Calculations on the reaction CH* → C* + H* on Al/Cu-terminated η2-CuAl(001) (axes b < c < a) with RPBE//rev-vdW-DF2 yield an activation energy from the adsorbed reactant of 1.97 eV.

With r2SCAN-D4/SMD//B3LYP-D4, we obtain for HF-mediated Ge–Si bond scission in the SiGe model cluster Ge(SiH3)(OH)F-SiH3 in water (with 3 extra explicit water molecules and 1 M etchant, via an associative route) (remark: this method missed its lab check) a reactant-complex free energy at 25 °C, referenced to the free reactants of 15.1 kJ mol⁻¹, a Gibbs free energy at 25 °C of adduct intermediate Int1 referenced to the infinitely separated reactants of 20.7 kJ mol⁻¹, a Gibbs free energy of TS2 (Ge–Si bond cleavage) relative to the separated reactants at 25 °C of 151.7 kJ mol⁻¹, a second-intermediate free energy referenced to the free reactants (bond broken, entering group bonded to the centre, 25 °C) of 138.8 kJ mol⁻¹, a Gibbs energy ΔG of transition state 3 (involving 2 hydrogen transfers) at 25 °C referenced to the reactants at infinite separation of 140.9 kJ mol⁻¹ and a G(product complex) − G(separated reactants) at 25 °C of -12.1 kJ mol⁻¹.

With harmonic transition-state theory on optB88-vdW//rev-vdW-DF2, we obtain for the reaction Ir(cod)(Cp)* → Ir(cyclo[CCH2CH2CHCHCH2CH2CH])(Cp)* + H* on Ir(111) precovered with 1.2 (Cp) per nm² (1.61 nm² cell, cod: 1,5-cyclooctadiene) (remark: the same calculation in rev-vdW-DF2 missed its lab check on clean surfaces' barriers; may be too fast, as any rise to the separated fragments isn't counted) a log10 of the forward rate coefficient in s⁻¹ at 200 °C of 5.8, a log10 of the forward rate coefficient in s⁻¹ at 300 °C of 7.0 and a log10 of the forward rate coefficient in s⁻¹ at 400 °C of 7.9.

Calculations on an In atom (bonded to 5 O; 2.82 Å from the defect) at an O vacancy with one H 2.8 Å away (charge -1; as H on metal; the missing O was bonded to 3 In; the metals nearest to the vacant site are In at 1.5 Å, In at 1.9 Å, In at 2.3 Å, In at 2.8 Å and In at 3.4 Å) in amorphous InZnO_x (In/Zn = 5/1) with HSE06 on r2SCAN geometries (remark: such values missed their lab check, which had only other elements; a learned potential made the glass; metals trap two of the electrons, and in HSE06 such forms are almost never as stable as charge +1) yield a ¹¹⁵In quadrupole coupling C_Q (eQV_zz/h) of 243 MHz.

Calculations on the recoil ejection of MoCl from the surface of Cl-doped ML MoS2, 8.6 nm⁻² of Cl on S sites (12.84 eV recoil along the outward surface normal applied to MoCl as a unit, bridging ligands included, 3 Mo-S, 2 Mo-Cl and 2 Cl-Mo surface bonds, Mo 1.97 Å beneath the topmost atom, 1.40 nm² supercell, T = 0 K, single MD trajectory, fragment taken as the kicked atoms with any ligands carried along, less any that detached) with r2SCAN molecular dynamics yield a backward pull on the departing fragment at 13.7 fs of 10.00 eV/Å, a backward pull on the departing fragment at 27.91 fs of 6.11 eV/Å, a backward pull on the departing fragment at 47.71 fs of 0.76 eV/Å, a backward pull on the departing fragment at 68.32 fs of 0.87 eV/Å, a backward pull on the departing fragment at 92.84 fs of 1.70 eV/Å and a backward pull on the departing fragment at 117.77 fs of 0.75 eV/Å.

With HSE06, we obtain for an O vacancy with added SH near the interface of amorphous SiO2 on amorphous InGaZnO4 (1.3 Å into the amorphous InGaZnO4 from interface 1) (remark: one site in one model; the passivant doesn't stay bonded at the defect; includes a wider rearrangement of the stack; not checked against measurements) an EB vs. free SH radical, positive if bound, constant charge +1 of 3.75 eV.

Calculations on an O atom (bonded to 2 Ga and 1 Zn; 3.23 Å from the defect) at an O vacancy (charge +2; the missing O was bonded to 2 Ga and 2 Zn; nearest metals Zn at 2.1 Å, Ga at 2.5 Å, Zn at 2.5 Å, Ga at 3.3 Å and Ga at 3.3 Å) in amorphous multicomponent oxide with In, Ga and Zn cations in a mole ratio of 1:3:6 with HSE06 on r2SCAN geometries (remark: such values missed their lab check; a learned potential made the glass; includes a lasting rearrangement of the glass) yield a ¹⁷O quadrupole coupling C_Q (eQV_zz/h) of 6.08 MHz.

Calculations on diffusion of the pair of substitutional Cl and a vacancy on Cu sites along the (101)[010] symmetric tilt grain boundary in θ-CuAl2 with RPBE (remark: not checked against measurements; the defect's lowest form includes an antisite, and might come apart; a path might leave an antisite behind; a lower structure of the clean boundary exists; a lower path may exist) yield a migration barrier Em, [010] direction of 2.13 eV, a migration barrier Em, [-101] direction of 2.13 eV, a minimum migration barrier over directions, relative to the bulk value of 0.96 eV and a migration barrier in the easiest direction minus the bulk's, plus the segregation energy of -0.22 eV.

With DD-PBE0 on HSE06 geometries, we obtain for the Cr_Ti defect in antiferrodistortive SrTiO3 (charge +1, spin 1/2, about C1 symmetry, nucleus: O with 1 Cr at 1.78 Å, 1 Ti at 2.13 Å and 3 Sr at 2.70 to 2.80 Å, 1.78 Å from the atom with the most spin, mean of 2 alike) (remark: some of the distortion may be the host's own) an isotropic part of the ¹⁷O hyperfine tensor of -2.46 MHz, an anisotropic ¹⁷O hyperfine coupling constant b (A∥ = a + 2b) of -13.6 MHz, a ¹⁷O NQCC of -3.80 MHz and a Voronoi atomic spin population ρ of 0.054 electrons.

With LAK ΔSCF on r2SCAN geometries, we obtain for a Ga atom (with a share of the trapped electrons; neighbours O at 1.92, 2.01, 2.04 and 2.11 Å; nearest metal Zn at 2.73 Å; 1.56 Å from the defect) at an O vacancy (charge 0; the missing O was bonded to 2 Ga and 1 Zn; nearest metals Ga at 1.6 Å, Zn at 1.7 Å, Ga at 2.2 Å, Ga at 2.6 Å and In at 3.3 Å) in amorphous multicomponent oxide with In, Ga and Zn cations in a mole ratio of 1:4:1 (remark: not checked against measurements; a learned potential made the glass) a core-electron binding energy shift ΔCEBE of Ga 2p from the Ga mean in the defect-free film of -0.74 eV.

Calculations on La/K co-doped perovskite CaTiO3 (1 La_Ca + 1 K_Ca per 8 f.u.) (lowest arrangement found, stress-free, space group R3) with HSE06 on r2SCAN+rVV10 geometries (remark: not checked against measurements) yield a calculated bandgap energy of 4.17 eV.

With rev-vdW-DF2, we obtain for AlCl3 adsorbed on Al/Sc-terminated Al3Sc(111) precovered with 2.5 Me-amd per nm² (2.03 nm² cell, Me-amd: N,N'-dimethylacetamidinate) (remark: this method missed its lab check on clean surfaces; the layer rearranges into a higher form than its reference, and a lower one may exist) an adsorbate binding energy (negative = attractive) of -1.82 eV.

With rev-vdW-DF2//r2SCAN+rVV10, we obtain for the ligand transfer F* + Si(CH3)4 → CH3* + SiF(CH3)3, which hands CH3 to a top Zr atom (originally bonded to 6 F) on a-ZrF4 (1.39 nm² surface cell) (remark: r2SCAN+rVV10 missed its lab check on barriers; one site of one small amorphous model) a forward activation barrier starting from the adsorbed reactant of 1.64 eV, a transition state energy with respect to the separated reactants of 1.26 eV, a reverse barrier from the adsorbed products of 1.19 eV and an overall activation barrier including product desorption (maximum energy increase from any state to a subsequent one) of 1.64 eV.

Calculations on the (Si_Hf–V_O) defect complex in HfZrO4 (Pc, #7) (polar orthorhombic phase, Hf and Zr in alternate (001) planes, charge -1, spin 1/2, on the O site with 2 Hf and 1 Zr at a mean 2.11 Å, about C1 symmetry, nucleus: Hf with 6 O at 2.01 to 2.28 Å, 3.29 Å from the atom with the most spin) with PBEsol on HSE06 geometries yield a Voronoi atomic spin population ρ of 0.058 electrons.

With DLPNO-CCSD(T)/CBS//B3LYP-D4 plus ωB97M-V/SMD solvation, we obtain for the aqueous oxidation of the Al-N bond of AlCl2(H2O)-NH2 (a cluster model of AlN) by H2O2 (3 further explicit waters, etchant at 1 mol/L, multistep oxidation) (remark: this method missed its lab check; the change with temperature is unreliable; B3LYP-D4 and ωB97M-V disagree, so the saddle may be misplaced; the metal has fewer neighbors than in many solids, so may react far more easily than its film; the metal may hold too few waters; ωB97M-V's barriers on metals are below measured ones) a log10 of the per-bond transition state theory rate in s⁻¹ at 80 °C in 1 M etchant of -13.0.

Calculations on the (S_As–H_i) defect complex in CuAu-I ordered InGaAs2 (P-4m2, #115) (In and Ga in alternate (001) planes (the real alloy is mostly random), charge 0, Cs symmetry, local vibrational mode: the highest of 5, mainly a stretch of Ga-H) with RPBE at r2SCAN's lattice yield an ω_harm (64-site cell, 1 k-point) of 1599 cm-1.

Calculations on gaseous SiMe(OH) (name: hydroxo(methyl)silicon) with binary-encounter-Bethe (BEB) theory on Hartree-Fock orbitals with an ωB97M-V threshold (remark: this method missed its lab check) yield a peak electron-impact total ionization cross section (TICS) of 8.10 Å².

With r2SCAN+rVV10, we obtain for a 2-atom In cluster on bare β-Si3N4(0001) (most stable structure located, not reacted with the substrate) (remark: this method missed its lab check; the surface is metastable, as it has a lower form) a binding energy per atom relative to isolated adatoms (positive = bound) of 0.33 eV, an adatom detachment energy (one atom, final state an isolated adatom) of 0.66 eV and an Eb = (E_slab + n E_atom − E_cluster/slab)/n of 3.43 eV.

With r2SCAN+rVV10, we obtain for a surface Cu atom (bonded to O, and to O of the adsorbate; 0.6 Å below the adsorbate-free surface's top heavy atom) beside intact adsorbed EtOH on bare Cu2O(111) (coverage 0.81 per nm²) (remark: another termination may be more stable; the surface is metastable, as it has a lower form; includes a rearrangement of the slab) a bond distance R(Cu–O) of 1.84 angstrom and a substrate–adsorbate bond distance d(Cu–O) of 1.92 angstrom.

With r2SCAN, we obtain for Y at the Σ3 (112)[1-10] symmetric tilt grain boundary in bcc Mo (one solute atom per 0.73 nm²) (remark: this method missed its lab check) a minimum segregation energy over all sites, relative to a substitutional site in bulk Mo (negative if bound) of -0.21 eV.

With HSE06 on r2SCAN geometries, we obtain for an In atom (with a share of the trapped electrons; neighbours O at 2.11, 2.12, 2.25 and 2.44 Å; nearest metal Ga at 2.67 Å; 4.56 Å from the defect) at interstitial H (charge -1; as a hydroxyl; nearest metals Zn at 2.5 Å, Zn at 2.6 Å, Zn at 2.6 Å, Zn at 2.6 Å and In at 2.7 Å) in amorphous multicomponent oxide with In, Ga and Zn cations in a mole ratio of 1:1:2 (remark: such values missed their lab check, which had only other elements; a learned potential made the glass; it may ionize in a larger cell; metals trap two of the electrons, and in HSE06 such forms are almost never as stable as charge +1; includes a lasting rearrangement of the glass) a ¹¹⁵In quadrupole coupling C_Q (eQV_zz/h) of 348 MHz and a η (EFG) of 0.44.

Calculations on the (N_O–H_i) defect complex in quartz (SiO2) (P3_221, #154) (μ_tot(q = +1) = 1 μB, μ_tot(q = 0) = 0 μB) with HISS + one-dimensional multiphonon theory with HSE06 coupling (remark: such values missed their lab check badly, and real capture can be far faster) yield a direct multiphonon-emission cross section for valence-band hole capture at 300 K, q = 0 of 2.6e-16 cm².

Calculations on Mg-doped AlAs (F-43m, 3.4×10²⁰ cm⁻³, 1.56% of Al sites substituted) (periodic dopants in the neutral charge state, lattice vectors of the r2SCAN-relaxed undoped host, spin-orbit effects omitted) with LAK on r2SCAN geometries (remark: not checked against measurements) yield a depth of EF below the valence-band edge for rigid undoped-host bands with the same hole count of 0.092 eV and a rigid-band DOS at EF of the host at the same p-type carrier concentration of 5.5e+21 per eV per cm³.

With r2SCAN, we obtain for a nitrogen dangling bond with three Ga neighbours plus an added F atom, near the interface of an Al2O3 on GaN(0001) stack (1.2 Å into the GaN from its (000-1) nitrogen-face interface with Al2O3 (interface 2)) (remark: one site in one model; shallow levels aren't counted; a lower structure may be missing; the passivant doesn't stay bonded at the defect; the defect moves or rebonds away from this site; its depth differs with its charge) an energetically favoured charge state with EF at the top of the GaN valence band of 0.00 e and a stable defect charge state at EF = EC of GaN of -2 e.

With harmonic transition-state theory on RPBE//rev-vdW-DF2, we obtain for the reaction Ni(EtCp)2* → Ni(EtCp)* + (EtCp)* on Ni(111) (remark: only an estimate, as no saddle converged; the reactant is unbound in this method, so this means little) a log10 of the forward rate coefficient in s⁻¹ at 200 °C of 1.9, a log10 of the forward rate coefficient in s⁻¹ at 300 °C of 3.7 and a log10 of the forward rate coefficient in s⁻¹ at 400 °C of 4.9.

Calculations on the second transition state in the aqueous cleavage of the Ti-N bond of Ti(OOH)(OH)2-NHTi(OH)3 (a cluster model of titanium nitride in peroxide) by HF with H3O⁺ (3 further explicit waters, etchant at 1 mol/L, its parts already together, a path on which the metal first binds the new group; at this point: Ti-N breaks) with B3LYP-D4/C-PCM yield a Ti(central)–N(leaving) bond length of 2.953 angstrom and an imaginary frequency magnitude of 67 cm-1.

Calculations on an O atom (bonded to 1 In and 2 Ga at 1.84 to 2.43 Å) in amorphous In-Ga-Zn oxide (In:Ga:Zn = 2:3:1) (defect-free, quenched sample 6) with HSE06 on r2SCAN geometries (remark: such values missed their lab check; a learned potential made the glass) yield a ¹⁷O quadrupole coupling C_Q (eQV_zz/h) of 6.24 MHz.

With ωB97X-D3(BJ), we obtain for gas-phase SiHCl3 activation by Rh(CH2CHCH2)(CO) through oxidative addition to yield RhH(CH2CHCH2)(SiCl3)(CO) (remark: the bond is only partly broken in the product) a r(Si···H) in the product (cleaved bond) of 1.86 angstrom, a product Mayer bond order for the broken silicon–hydrogen bond of 0.36, a length of the new rhodium–silicon bond in the reaction product of 2.24 angstrom, a MBO(Rh–Si) for the new bond in the product of 0.92, a length of the new rhodium–hydrogen bond in the reaction product of 1.61 angstrom and a MBO(Rh–H) for the new bond in the product of 0.61.

With B2GP-PLYP-D3(BJ)//ωB97X-D3(BJ), we obtain for the gas-phase dissociation Zr(OMe)3(OSiMe3) → Zr(OMe)2(OSiMe3) + OCH3 (remark: not checked against measurements) a 0 K bond dissociation energy of 4.96 eV.

Calculations on an O atom (bonded to 3 In; 3.64 Å from the defect) at interstitial H (charge -1; as a hydroxyl; nearest metals Ga at 2.3 Å, In at 2.7 Å, Zn at 2.7 Å, In at 2.9 Å and In at 3.0 Å) in amorphous multicomponent oxide with In, Ga and Zn cations in a mole ratio of 2:1:3 with HSE06 on r2SCAN geometries (remark: such values missed their lab check; a learned potential made the glass; the structure isn't a minimum in HSE06; it may ionize in a larger cell; metals trap two of the electrons, and in HSE06 such forms are almost never as stable as charge +1; the sign means little, as η is near 1) yield a ¹⁷O quadrupole coupling C_Q (eQV_zz/h) of -4.57 MHz.

With HSE06 (relaxed in HSE06), we obtain for F on O's site in amorphous In-Ga-Zn oxide (In:Ga:Zn = 3:2:1) (mean over sites) (remark: a learned potential made the glass; not checked against measurements; a lower hop is often missed; one hop doesn't show how mobile it is) a minimum hopping barrier Eb of F in charge state +1 of 1.49 eV.

With CCSD(T)//ωB97X-D3(BJ), we obtain for the gas-phase dissociative ionization e⁻ + Ni(CO)3(OH2) → Ni(CO)3 + H2O⁺ + 2 e⁻ (remark: not checked against measurements; some of this molecule's thresholds have a large triples correction) a 0 K thermochemical limit for the reaction of 12.88 eV.